Relaxed structures from a DFT study of these cases:
- MoCl5 adsorbed on a full inhibitor layer of aniline (bound by aniline + OH* → C6H6N* + H2O; 3.8 per nm²) on a disordered RuO2 layer on Ru(0001), with 3.8 OH per nm² (a model of ruthenium's native oxide)
- the reaction MoCl5 → MoCl4* + Cl* at a full inhibitor layer of aniline (bound by aniline + OH* → C6H6N* + H2O; 3.8 per nm²) on a disordered RuO2 layer on Ru(0001), with 3.8 OH per nm² (a model of ruthenium's native oxide)
- the reaction [C6H6N]* + MoCl5 → Cl* + [C6H6N]MoCl4 at a full inhibitor layer of aniline (bound by aniline + OH* → C6H6N* + H2O; 3.8 per nm²) on a disordered RuO2 layer on Ru(0001), with 3.8 OH per nm² (a model of ruthenium's native oxide)
- MoCl5 adsorbed on a full inhibitor layer of aniline (bound by aniline + OH* → C6H6N* + H2O; 3.8 per nm²), less one molecule per cell, on a disordered RuO2 layer on Ru(0001), with 3.8 OH per nm² (a model of ruthenium's native oxide)
- the reaction MoCl5 → MoCl4* + Cl* at a full inhibitor layer of aniline (bound by aniline + OH* → C6H6N* + H2O; 3.8 per nm²), less one molecule per cell, on a disordered RuO2 layer on Ru(0001), with 3.8 OH per nm² (a model of ruthenium's native oxide)

They can include metastable forms and reference structures, such as a clean host or a free molecule. Learned potentials proposed many of the starting structures, and made any amorphous part.

A slab (C30Cl5H31MoN5O30Ru91, net moment 1.5 μB), relaxed in r2SCAN+rVV10 with the first 25 atoms held:
193
Lattice="13.485 0 0 -6.7425 11.6784 0 0 0 27.5" pbc="T T F"
Ru 1.348 0.779 6
Ru 4.045 0.779 6
Ru 6.742 0.779 6
Ru 9.439 0.779 6
Ru 12.136 0.779 6
Ru 0 3.114 6
Ru 2.697 3.114 6
Ru 5.394 3.114 6
Ru 8.091 3.114 6
Ru 10.788 3.114 6
Ru -1.349 5.45 6
Ru 1.348 5.45 6
Ru 4.045 5.45 6
Ru 6.742 5.45 6
Ru 9.439 5.45 6
Ru -2.697 7.786 6
Ru 0 7.786 6
Ru 2.697 7.786 6
Ru 5.394 7.786 6
Ru 8.091 7.786 6
Ru -4.046 10.121 6
Ru -1.349 10.121 6
Ru 1.348 10.121 6
Ru 4.045 10.121 6
Ru 6.742 10.121 6
Ru 5.378 1.552 8.034
Ru -1.352 3.9 8.036
Ru 1.339 3.902 8.026
Ru 4.025 3.906 8.039
Ru 6.741 3.877 8.026
Ru 9.43 3.877 8.004
Ru -2.678 6.229 8.022
Ru -0.021 6.246 8.036
Ru 8.086 6.25 8.042
Ru -1.353 8.564 8.037
Ru 6.743 8.555 8.029
Ru -5.378 10.917 8.041
Ru -2.704 10.906 8.028
Ru 0.004 1.545 8.075
Ru 8.104 1.545 8.071
Ru 10.797 1.531 8.062
Ru 2.676 1.565 8.073
Ru 5.401 6.232 8.063
Ru 2.724 6.251 8.056
Ru -4.044 8.552 8.058
Ru 1.363 8.574 8.059
Ru 4.078 8.59 8.102
Ru 0.011 10.886 8.063
Ru 2.709 10.87 8.075
Ru 5.391 10.913 8.068
Ru 9.449 5.436 10.022
Ru 1.335 5.528 10.033
Ru 6.818 10.191 10.05
Ru 6.681 0.756 10.101
Ru 4.024 0.869 10.14
Ru 5.43 3.073 10.075
Ru 10.706 3.057 10.051
Ru -0.052 3.19 10.07
Ru 2.573 3.167 10.141
Ru 6.783 5.375 10.071
Ru 4.09 5.471 10.14
Ru -2.699 7.731 10.099
Ru -0.026 7.806 10.108
Ru -3.958 10.073 10.113
Ru -1.309 10.151 10.104
Ru 1.33 0.819 10.187
Ru 9.457 0.826 10.181
Ru 12.182 0.853 10.206
Ru 8.099 3.031 10.162
Ru -1.312 5.452 10.179
Ru 5.43 7.713 10.206
Ru 2.777 7.794 10.153
Ru 8.153 7.784 10.156
Ru 1.25 10.028 10.198
Ru 4.235 10.085 10.303
O 2.589 10.782 11.422
O 9.452 2.399 11.594
O -0.725 4.265 11.763
O 9.541 5.106 11.92
O -2.977 9.821 11.912
O 6.474 0.774 12.009
O 3.984 1.427 12.029
O 1.144 6.071 11.999
O 12.052 1.256 12.149
O 2.217 3.443 12.113
O 6.92 4.865 12.056
O 2.944 7.97 12.145
O 1.342 1.02 12.241
O 5.612 7.484 12.185
O 8.388 7.596 12.202
O 5.096 10.029 12.215
Ru 6.642 2.778 12.341
Ru 4.158 3.36 12.295
O 4.04 5.365 12.259
Ru 6.833 8.975 12.266
Ru 6.521 11.455 12.384
Ru -3.87 11.575 12.448
Ru -0.32 7.487 12.647
Ru -2.16 5.464 12.741
Ru -3.065 7.971 12.651
Ru -0.97 10.468 12.688
Ru 1.652 9.406 12.808
O -5.425 10.329 12.959
Ru 0.838 4.495 13.123
Ru 8.23 5.762 13.244
Ru 5.718 5.882 13.336
Ru 2.594 6.392 13.312
O -1.479 8.71 13.544
Ru 9.106 2.969 13.577
O 10.901 3.762 13.634
O 5.429 3.797 13.703
O 0.552 10.67 13.711
H 7.557 0.955 13.843
O -0.559 5.82 13.786
H 4.744 0.765 13.874
O 0.091 2.992 13.943
O -3.447 6.483 13.86
O 1.182 7.826 13.853
N -2.369 11.492 13.911
O 10.12 1.499 14.047
O 7.409 1.917 13.986
Ru 11.966 2.09 14.146
H 4.944 11.259 14.296
N 12.564 0.109 14.381
H 4.372 7.792 14.439
H 2.982 4.076 14.517
O 7.027 6.675 14.455
N 4.31 6.775 14.535
O 8.331 4.286 14.564
N 2.222 4.757 14.603
Cl 3.087 10.08 14.813
H -3.501 9.26 14.986
H 5.83 9.246 15.069
C -2.459 11.126 15.271
H -2.24 4.884 15.474
C 6.554 11.234 15.451
C -3.005 9.915 15.694
C 6.428 9.867 15.727
H 5.796 4.828 15.757
H 0.515 6.466 15.758
H 5.264 1.268 15.873
C 1.74 4.713 15.93
C 4.364 6.447 15.932
H 0.775 1.395 16.02
N 11.777 2.311 16.039
C 4.833 0.33 16.212
C 0.622 0.35 16.267
H 2.898 2.959 16.406
C -2.571 4.548 16.442
C 5.175 5.418 16.418
C 0.825 5.655 16.401
H 2.926 7.935 16.43
H 11.975 1.444 16.539
Cl 8.304 1.131 16.599
Cl 0.496 9.07 16.666
C 2.169 3.679 16.769
C 3.586 7.177 16.826
C 11.189 3.23 16.855
H -3.502 6.395 16.922
C 7.001 9.324 16.864
C -2.916 9.56 17.029
H 6.864 8.268 17.073
Mo 1.993 10.687 17.139
C 10.223 5.4 17.278
H -3.315 8.606 17.349
C -5.579 11.485 17.423
C -1.856 11.654 17.55
C 0.336 5.549 17.693
C -5.784 10.146 17.74
C 5.215 5.156 17.782
Cl 4.096 10.477 17.947
C -2.337 10.416 17.959
H 1.763 0.43 18.074
C 1.671 3.583 18.059
H 5.859 4.361 18.143
H -0.367 6.291 18.054
C 10.83 2.832 18.166
C 3.631 6.911 18.186
H 5.348 0.646 18.264
H 11.05 1.82 18.49
C 0.749 4.514 18.525
C 9.84 4.991 18.553
H 2.018 2.788 18.708
C 4.451 5.9 18.672
H -5.372 9.739 18.655
H 3.012 7.489 18.862
C 10.165 3.707 18.998
H -2.252 10.119 18.997
H 9.294 5.665 19.201
Cl 1.164 10.953 19.29
H 0.362 4.44 19.534
H 4.487 5.69 19.734
H 9.873 3.383 19.99

A slab (C30Cl5H31MoN5O30Ru91, net moment 0.3 μB), relaxed in r2SCAN+rVV10 with the first 25 atoms held:
193
Lattice="13.485 0 0 -6.7425 11.6784 0 0 0 27.5" pbc="T T F"
Ru 1.348 0.779 6
Ru 4.045 0.779 6
Ru 6.742 0.779 6
Ru 9.439 0.779 6
Ru 12.136 0.779 6
Ru 0 3.114 6
Ru 2.697 3.114 6
Ru 5.394 3.114 6
Ru 8.091 3.114 6
Ru 10.788 3.114 6
Ru -1.349 5.45 6
Ru 1.348 5.45 6
Ru 4.045 5.45 6
Ru 6.742 5.45 6
Ru 9.439 5.45 6
Ru -2.697 7.786 6
Ru 0 7.786 6
Ru 2.697 7.786 6
Ru 5.394 7.786 6
Ru 8.091 7.786 6
Ru -4.046 10.121 6
Ru -1.349 10.121 6
Ru 1.348 10.121 6
Ru 4.045 10.121 6
Ru 6.742 10.121 6
Ru 5.377 1.548 8.036
Ru -1.353 3.9 8.043
Ru 1.338 3.898 8.023
Ru 4.026 3.91 8.036
Ru 6.74 3.874 8.033
Ru 9.431 3.877 8.004
Ru -2.676 6.229 8.024
Ru -0.021 6.244 8.031
Ru 8.086 6.249 8.04
Ru -1.354 8.563 8.042
Ru 6.742 8.557 8.027
Ru -5.378 10.918 8.038
Ru -2.705 10.903 8.034
Ru 0.003 1.54 8.072
Ru 8.1 1.548 8.069
Ru 10.798 1.532 8.058
Ru 2.676 1.562 8.076
Ru 5.401 6.233 8.061
Ru 2.725 6.252 8.052
Ru -4.043 8.549 8.056
Ru 1.363 8.574 8.052
Ru 4.078 8.591 8.099
Ru 0.009 10.886 8.065
Ru 2.708 10.873 8.088
Ru 5.39 10.917 8.073
Ru 9.451 5.427 10.02
Ru 1.344 5.524 10.024
Ru 6.821 10.201 10.049
Ru 6.678 0.753 10.109
Ru 4.024 0.861 10.148
Ru 8.096 3.047 10.143
Ru 5.395 3.073 10.073
Ru 10.708 3.054 10.051
Ru -0.044 3.183 10.071
Ru 2.598 3.172 10.131
Ru 6.782 5.37 10.07
Ru 4.091 5.468 10.134
Ru -2.698 7.728 10.111
Ru -0.015 7.799 10.104
Ru 2.777 7.796 10.149
Ru -3.964 10.068 10.11
Ru -1.312 10.148 10.114
Ru 1.319 0.823 10.185
Ru 9.45 0.815 10.168
Ru 12.178 0.854 10.219
Ru -1.305 5.456 10.188
Ru 5.425 7.707 10.206
Ru 8.154 7.781 10.152
Ru 1.247 10.022 10.199
Ru 4.232 10.08 10.301
O 2.581 10.774 11.433
O 9.46 2.402 11.643
O -0.683 4.261 11.745
O 9.552 5.083 11.92
O -2.943 9.841 11.891
O 6.429 0.739 12.019
O 6.937 4.848 12.047
O 1.198 6.06 11.987
O 3.993 1.38 12.071
O 2.251 3.42 12.105
O 2.959 7.973 12.136
O 1.314 1.007 12.236
O 12 1.225 12.189
O 5.599 7.461 12.182
O 8.379 7.612 12.189
Ru 6.803 8.96 12.246
O 5.067 10.01 12.217
Ru 6.635 2.731 12.316
Ru 4.171 3.303 12.345
O 4.062 5.321 12.266
Ru 6.484 11.435 12.383
Ru -3.902 11.553 12.434
Ru -0.269 7.465 12.61
Ru -2.144 5.449 12.73
Ru -3.057 7.986 12.675
Ru -0.971 10.492 12.71
Ru 1.662 9.403 12.802
O -5.454 10.314 12.921
Ru 0.88 4.493 13.107
Ru 8.239 5.783 13.213
Ru 5.736 5.866 13.325
Ru 2.634 6.388 13.312
Ru 9.216 2.876 13.525
O -1.423 8.681 13.493
O 10.981 3.74 13.627
O 5.471 3.739 13.698
O -0.528 5.813 13.748
O 0.537 10.622 13.745
H 7.603 0.899 13.789
O -3.423 6.459 13.847
O 1.214 7.804 13.837
O 7.501 1.867 13.911
O 0.159 2.971 13.881
N -2.533 11.304 13.991
O 10.181 1.521 14.248
Ru 12.058 2.077 14.173
H 4.579 0.542 14.251
H -4.291 9.266 14.293
N 12.65 0.095 14.417
O 8.36 4.232 14.387
O 7.055 6.675 14.444
H 5.03 11.239 14.435
H 3.018 4.093 14.535
N 4.348 6.753 14.545
H 4.423 7.772 14.472
N 2.243 4.76 14.605
Cl 3.113 10.066 14.859
C -3.588 9.394 15.113
C -2.753 10.518 15.144
H 1.208 1.428 15.472
C 6.72 11.344 15.481
H 10.601 4.54 15.599
H 5.835 4.76 15.707
H 0.368 6.338 15.688
H 5.689 9.469 15.706
C 1.743 4.71 15.928
C 4.422 6.39 15.934
C 0.994 0.491 15.975
N 11.992 2.29 16.073
H -4.273 7.654 16.134
C 6.46 10.118 16.104
C -3.632 8.526 16.195
C -2.061 10.817 16.319
H 5.322 0.016 16.357
C 5.229 5.345 16.387
C 0.738 5.578 16.358
H 3.036 3.079 16.472
H 3.015 7.886 16.483
Cl 8.101 0.996 16.556
H 12.541 1.576 16.553
C 10.464 4.114 16.581
Cl 0.653 8.836 16.715
C 2.234 3.735 16.8
C 11.18 2.957 16.942
C 3.665 7.108 16.854
C 1.65 0.139 17.146
H 9.022 5.563 17.186
Mo 1.955 10.606 17.165
C -2.894 8.796 17.337
C 7.127 9.777 17.267
C -2.142 9.965 17.41
H 2.415 0.793 17.546
C 9.599 4.696 17.488
C 0.22 5.453 17.636
C 5.283 5.05 17.745
H 6.888 8.84 17.759
C -5.417 10.642 17.813
H -0.562 6.131 17.957
C 1.715 3.624 18.082
H 5.921 4.239 18.078
Cl 3.996 10.411 18.103
C 3.718 6.808 18.207
H -2.929 8.118 18.183
C 11.056 2.455 18.26
H -1.575 10.198 18.303
H 11.618 1.57 18.54
C 0.701 4.477 18.503
C 4.534 5.779 18.661
H -4.914 10.387 18.737
H 2.11 2.876 18.758
C 9.452 4.171 18.77
H 3.112 7.378 18.902
C 10.197 3.054 19.155
Cl 0.978 10.892 19.259
H 0.293 4.385 19.502
H 8.761 4.627 19.468
H 4.577 5.54 19.717
H 10.085 2.64 20.15

A slab (C30Cl5H31MoN5O30Ru91, net moment 1.3 μB), relaxed in r2SCAN+rVV10 with the first 25 atoms held:
193
Lattice="13.485 0 0 -6.7425 11.6784 0 0 0 27.5" pbc="T T F"
Ru 1.348 0.779 6
Ru 4.045 0.779 6
Ru 6.742 0.779 6
Ru 9.439 0.779 6
Ru 12.136 0.779 6
Ru 0 3.114 6
Ru 2.697 3.114 6
Ru 5.394 3.114 6
Ru 8.091 3.114 6
Ru 10.788 3.114 6
Ru -1.349 5.45 6
Ru 1.348 5.45 6
Ru 4.045 5.45 6
Ru 6.742 5.45 6
Ru 9.439 5.45 6
Ru -2.697 7.786 6
Ru 0 7.786 6
Ru 2.697 7.786 6
Ru 5.394 7.786 6
Ru 8.091 7.786 6
Ru -4.046 10.121 6
Ru -1.349 10.121 6
Ru 1.348 10.121 6
Ru 4.045 10.121 6
Ru 6.742 10.121 6
Ru 5.394 1.546 8.025
Ru -1.352 3.899 8.043
Ru 1.337 3.896 8.032
Ru 4.025 3.898 8.032
Ru 6.747 3.893 8.034
Ru 9.434 3.891 8.014
Ru -2.692 6.223 8.038
Ru -0.026 6.243 8.03
Ru -4.045 8.55 8.046
Ru -1.353 8.57 8.042
Ru 1.357 8.567 8.027
Ru 6.74 8.558 8.022
Ru -5.384 10.919 8.034
Ru -2.706 10.893 8.034
Ru 0.002 1.545 8.071
Ru 8.095 1.539 8.069
Ru 10.797 1.537 8.054
Ru 2.674 1.578 8.065
Ru 2.733 6.226 8.058
Ru 5.405 6.206 8.095
Ru 8.081 6.231 8.072
Ru 4.08 8.583 8.079
Ru -0.003 10.892 8.066
Ru 2.712 10.869 8.086
Ru 5.392 10.916 8.066
Ru 1.326 5.524 10.031
Ru 6.691 0.761 10.137
Ru 4.041 0.875 10.091
Ru 5.476 3.056 10.058
Ru 10.709 3.058 10.054
Ru -0.046 3.193 10.078
Ru 9.429 5.414 10.09
Ru -2.702 7.739 10.099
Ru -0.018 7.798 10.09
Ru 2.769 7.79 10.091
Ru 8.155 7.779 10.136
Ru 1.246 10.033 10.136
Ru -4.003 10.077 10.099
Ru 6.818 10.232 10.054
Ru 1.332 0.826 10.178
Ru 9.463 0.834 10.164
Ru 12.186 0.85 10.214
Ru 8.124 3.028 10.163
Ru 2.548 3.161 10.175
Ru -1.311 5.447 10.187
Ru 4.111 5.446 10.214
Ru 6.777 5.376 10.15
Ru 5.421 7.7 10.175
Ru -1.317 10.144 10.156
Ru 4.24 10.069 10.279
O 2.599 10.779 11.372
O 9.461 2.377 11.607
O -0.703 4.269 11.766
O -2.849 9.919 11.818
O 4.026 1.349 11.954
O 1.176 6.056 12.002
O 2.943 8.036 12.04
O 6.548 0.863 12.097
O 2.148 3.489 12.131
O 9.426 5.019 12.058
O 5.643 7.45 12.116
O 8.417 7.676 12.149
O 1.326 1.009 12.234
O 12.012 1.257 12.158
Ru 4.121 3.362 12.165
Ru 6.814 8.979 12.236
O 5.058 10.015 12.243
Ru 6.632 2.842 12.267
O 6.815 4.935 12.295
O 4.112 5.339 12.411
Ru 6.477 11.456 12.387
Ru -3.889 11.564 12.442
Ru -0.282 7.492 12.58
Ru -3.027 8.079 12.637
Ru 1.639 9.434 12.641
Ru -2.192 5.512 12.733
Ru -0.875 10.609 12.752
O -5.459 10.335 12.908
Ru 0.817 4.558 13.191
Ru 8.2 5.969 13.319
Ru 2.611 6.498 13.28
O -1.386 8.769 13.442
Ru 9.18 3.097 13.496
Ru 5.706 6.097 13.542
O 10.96 3.788 13.618
H 4.348 8.164 13.69
O 0.672 10.633 13.731
O -0.58 5.902 13.767
O -3.413 6.585 13.833
O 1.223 7.893 13.767
O 0.083 3.053 13.976
N -2.487 11.259 13.987
O 10.093 1.602 14.122
Ru 11.969 2.097 14.154
O 7.285 2.444 14.222
H 4.518 0.518 14.31
N 4.247 7.365 14.322
N 12.659 0.132 14.432
Cl 3.934 2.67 14.399
O 7.136 7.109 14.413
H -4.528 9.528 14.423
H 7.243 1.505 14.479
H 5.096 11.213 14.556
H 2.856 4.326 14.728
O 8.466 4.473 14.663
N 2.16 5.08 14.718
H 1.47 1.423 14.832
H 3.058 9.658 14.841
O 5.919 4.763 15.013
C -2.682 10.4 15.107
C -3.754 9.512 15.178
H -1.838 4.839 15.501
C -6.664 11.599 15.502
C 1.228 0.712 15.612
C 4.038 7.895 15.619
H 0.721 7.184 15.67
C 3.38 9.127 15.737
H -0.856 11.03 16.049
N 12.005 2.267 16.065
Mo 7.009 3.854 16.066
C 1.808 5.362 16.054
C -1.742 10.417 16.141
H 8.691 8.064 16.346
C -3.936 8.722 16.306
C 1.092 6.505 16.424
H 5.642 10.046 16.419
H 12.143 1.366 16.523
Cl 5.925 1.782 16.536
C 6.512 10.684 16.514
C -1.793 4.6 16.552
C 2.017 0.626 16.749
H 4.986 6.29 16.686
H 2.907 1.24 16.827
H 2.857 3.62 16.763
C 4.463 7.233 16.765
Cl 8.884 2.651 16.901
C -1.563 3.27 16.956
C 2.278 4.49 17.047
Cl 8.042 5.751 17.025
C 3.129 9.678 16.985
H 2.614 10.63 17.056
H -2.2 6.578 17.179
C -1.942 9.644 17.273
C -3.052 8.808 17.37
C -2.005 5.567 17.503
C 7.303 10.618 17.653
C 0.89 6.778 17.765
C -5.068 11.439 17.784
H 0.354 7.679 18.041
C 4.229 7.799 18.011
Cl 5.729 4.264 18.059
C 3.56 9.013 18.13
H -1.223 9.702 18.083
C -1.487 2.958 18.339
H -3.23 8.231 18.27
C 2.048 4.765 18.385
H 7.044 9.911 18.433
H 12.192 1.932 18.634
H -4.451 11.386 18.672
C 1.361 5.917 18.75
C -1.969 5.25 18.86
H 4.573 7.27 18.893
H 2.435 4.091 19.139
H 3.376 9.442 19.107
C -1.696 3.942 19.274
H -2.149 6.021 19.601
H 1.199 6.145 19.797
H -1.659 3.702 20.329
